Calculated properties

## Ag_1 on Mo(211)
r2SCAN+rVV10 results
remark: this method missed its lab check on barriers; the slab's magnetism may be an artefact
lowest hopping diffusion barrier: 0.218 eV
hopping barrier in the direction with the second-lowest diffusion barrier: 0.878 eV

## magnesium- and hafnium-codoped wurtzite AlN, with 8.33% and 8.33% of cation sites occupied, respectively, film orientation (0001), +1% biaxial strain, single quasi-random Al40Mg4Hf4N48 supercell, lowest unconstrained path located for switching 48 formula units
r2SCAN results
remark: not checked against measurements
polarization reversal barrier: 74.5 meV per formula unit